First-principles data

Q: What does ωB97M-V/C-PCM//B3LYP-D4 give for water-induced Si–O bond scission in aqueous SiF3-OSi(OH)3 (a molecular model of SiO2) (in neat water with 4 additional explicit waters, associative route) (remark: this method missed its lab check)?
A: The Gibbs free energy of the fourth transition state (Si-O bond cleavage) relative to the separated reactants at 25 °C is 40.8 kJ mol⁻¹ and the Gibbs energy ΔG of the post-reactive complex relative to the reactants at infinite separation (25 °C) is 32.4 kJ mol⁻¹.

Q: What does RPBE-D3//r2SCAN+rVV10 give for XeF2 on bare wurtzite-structured ZnO(10-10) (coverage 0.75 per nm², reacted: split into Xe (on Zn) and 2 × F (on Zn), 2 Xe-F bonds opened) (remark: not checked against measurements; other products may be lower)?
A: The reaction energy for chemisorption from the gas, with reaction at the surface (negative = exothermic) is -2.49 eV.

Task: estimate the DD-PBE0 on HSE06 geometries result for the S_O–Na_i complex in alpha-quartz SiO2 in P3221 (charge 0, spin 1/2, about C1 symmetry, nucleus: S with 2 Si at 2.06 to 2.24 Å and 1 Na at 2.69 Å, part of the defect, 2.24 Å from the atom with the most spin) (remark: the isotropic part lacks core polarization).
Answer: A_iso(³³S) 12.2 MHz and ³³S axial hyperfine coupling constant b (where A∥ = a + 2b) 2.75 MHz

Task: estimate the DD-r2SCAN result for Be on Al's site next to interstitial H in wurtzite AlN in P63mc (net spin 1 μB at charge -1 and 0 μB at charge -2) (remark: one charge is never the lowest (negative U); the pair isn't bound at some charges).
Answer: ΔQ in the one-dimensional configuration coordinate diagram (-1/-2) 1.51 amu^½ Å and maximum displacement of any atom between the q = -1 and q = -2 geometries 0.33 Å

Task: estimate the rev-vdW-DF2 result for the loss of one H atom from adsorbed CH3CH2OH to the Ir(111) surface, leaving CH3CHOH* and H*, at a CO precoverage of 7.8 per nm² (slab area 1.03 × 10⁻¹⁴ cm² per cell) (remark: the layer rearranges into a higher form than its reference, and a lower one may exist).
Answer: C-H separation at the saddle point for the dissociating bond 1.52 Å, magnitude of the imaginary frequency at the transition state in the rigid-slab approximation 868 cm⁻¹, Bader charge on the adsorbate in the transition state (net) 0.12 e and ZPVE correction to the forward barrier height -0.17 eV

Q: What does LAK on r2SCAN geometries give for CdTe (F-43m) with Al replacing 1.56% of the Cd atoms (2.3×10²⁰ cm⁻³) (without spin-orbit coupling, r2SCAN+rVV10 cell size and shape kept as before doping, periodically spaced neutral dopants) (remark: the same calculation in HSE06 missed its lab check)?
A: The calculated electron-induced band gap change in the pristine host (jellium model, equal carrier density) is -0.002 eV, the blue shift of the absorption edge of the undoped host at the same electron concentration in jellium is 0.818 eV, the electron optical effective mass (undoped host, same electron concentration, jellium background) is 0.276 m₀ and the unscreened plasma energy Ep of the undoped host with an equal conduction-electron density on a uniform positive background is 1.06 eV.

Q: What does HSE06 on r2SCAN geometries give for an O atom (bonded to 2 Ga and 1 Zn; 2.79 Å from the defect) (the higher in coupling of 2 such) at an O vacancy with one H 3.9 Å away (charge -1; as H on metal; the missing O was bonded to 3 Ga; the metals nearest to the vacant site are Ga at 1.3 Å, Ga at 1.5 Å, Zn at 1.8 Å, Zn at 3.2 Å and Zn at 3.3 Å) in a-Ga-Zn-O (cation ratio Ga:Zn = 1:1) (remark: such values missed their lab check; a learned potential made the glass; metals trap two of the electrons)?
A: The ¹⁷O NMR quadrupolar coupling parameter C_Q is 5.45 MHz.

Q: What does PBE0-D3(BJ)//ωB97X-D3(BJ) give for the gas-phase dissociative ionization e⁻ + SbMe2(OSiMe3) → SbMe(OSiMe3)⁺ + CH3 + 2 e⁻ (remark: not checked against measurements)?
A: The reaction threshold energy from thermochemistry at 0 K is 9.53 eV.

Q: What does RPBE//rev-vdW-DF2 give for the reaction chd* → cyclo[CH2CHCHCHCHCH]* + H* on Ru(0001) precovered with 1.3 dmbd per nm² (1.59 nm² cell, chd: 1,3-cyclohexadiene, dmbd: 2,3-dimethylbutadiene) (remark: any barrier to entering the layer is left out)?
A: The transition-state energy referenced to the vapor-phase reactant is -0.20 eV.

Task: estimate the ωB97M-V//ωB97X-D3(BJ) result for gaseous NbF5(NCMe) (name: (acetonitrile)pentafluoroniobium).
Answer: weight of Nb-centered 4d orbitals in the fragmented anion's excess-electron orbital 69 %, weight of F-centered 2p orbitals in the fragmented anion's excess-electron orbital 21 %, fraction of the fragmented anion's excess-electron orbital lying outside the occupied free-atom shells 10 % and RMS radius of the excess-electron orbital in the fragmented anion 1.3 Å

Task: estimate the r2SCAN+rVV10 result for the reaction CoCp(CO)2 → Co(C5H5)(CO)* + CO* (dissociative adsorption) on clean niobium (110) surface (slab model with a 1.23 nm² lateral cell).
Answer: QTAIM (Bader) charge of the reacting Co atom at the transition state 0.28 e and QTAIM (Bader) charge of the reacting C atom at the transition state -0.18 e

Q: What does binary-encounter-Bethe (BEB) theory on G0W0 levels//ωB97X-D3(BJ) give for gaseous Hf(NMe2)(OH)3 (name: (dimethylamido)trihydroxohafnium) (remark: not checked against measurements)?
A: The total electron ionization cross section at 10 eV is 0.314 Å², the total electron ionization cross section at 12 eV is 0.863 Å², the total electron ionization cross section at 15 eV is 2.94 Å², the total electron ionization cross section at 20 eV is 7.11 Å², the total electron ionization cross section at 30 eV is 13.0 Å² and the total electron ionization cross section at 50 eV is 18.2 Å².